Compound	System	Functional	Remark	Work function [eV]
VTaCSe2	ultrathin sheet	r²SCAN	doubtful	4.93